DFT results

the tetragonal AuNi(001) surface (space group P4/nmm) (13.9 Å thick layer) was studied in PBEsol, where its workfunction equals 5.1 eV. Within r²SCAN, the (110) surface of VW2Ge3Si3 (space group I4mm) (4.6 Å film) is found to have a workfunction of 4.5 eV. Within r²SCAN+D3(BJ)-ATM, a cadmium-on-bismuth substitution (site 2 of 4) in a sheet of Bi4Sb2S2Te7 (12.5% Cd doping) (remark: doubtful) is found to have a workfunction of 5.6 eV. Within r²SCAN+D3(BJ), the tetragonal NbGeAs(100) surface (space group P4/nmm) (10.7 Å thick layer) is found to have a workfunction of 4.4 eV. Within PBEsol, the rhombohedral GaCuPdCa(11-20) surface (space group R3m) (4.3 Å thick layer) (remark: doubtful) is found to have a workfunction of 3.9 eV. Within PBEsol, the (100) surface of BaPt2Zn2 (space group I4/mmm) (10.8 Å film) is found to have a workfunction of 3.5 eV. Within PBEsol, the cubic Bi2SnHg(110) surface (space group Fm-3m) (10.8 Å thick layer) is found to have a workfunction of 4.3 eV. Within optPBE-vdW, the hexagonal AlCu2Ti(10-10) surface (space group P63/mmc) (7.1 Å thick layer) is found to have a workfunction of 4.2 eV. the cubic InCuAuHf(110) surface (space group F-43m) (6.9 Å thick layer) was studied in HSE06, where its workfunction equals 4.5 eV. The (0001) surface of Sc4Ir2Rh (space group R-3m) (14.6 Å film) was studied in r²SCAN, where its workfunction equals 2.8 eV. Within r²SCAN+SOC, the tetragonal Rh8Ti(110) surface (space group I4/mmm) (17.1 Å thick layer) is found to have a workfunction of 4.8 eV. An atomically thin sheet of orthorhombic MoNbSe3Te (space group Pmn21) (1 ML) was studied in LDA (remark: doubtful), where its workfunction equals 5.7 eV.